Computed values

According to PBEsol, Pb4Sn4Se2TeS5 in Pm has a ΔE$_{mix}$ vs. R3m Pb$_2$Sn$_2$SeTe$_3$ and R3m Pb$_2$Sn$_2$SeS$_3$ of 13.38 meV per atom.